rVV10 run on NbN(110) (I4_1md), slab thickness = 7.1 Å finished: valence band maximum below the vacuum level = 3.14 eV
optB88-vdW run on SnGe3S2Se2 (Pm), two-dimensional structure, 1 ML (remark: doubtful) finished: valence band maximum below the vacuum level = 5.04 eV